First-principles data

Formula & Symmetry & Method & Remark & Mixing enthalpy with respect to P63/mmc Mg$_2$Cu$_3$Ga and P63/mmc Cd$_2$Cu$_3$Ga [meV per atom] \\
\hline
GaCu$_3$CdMg & P6$_3$mc, no. 186 & optB86b-vdW & doubtful: it includes the strain energy of another functional's geometry & -19.31 \\